Calculated properties

WC predicts that a neutral B_i center in tetragonal Y2TaPd9 in #123 (24 atoms per supercell, pure elements as reference) (remark: doubtful: it includes the strain energy of another functional's geometry) has an energy of formation of 0.13 eV.